- Hf₂N [#58], (0 0 1)-oriented surface, 4.8 Å thick: HSE06 work function 3.47 eV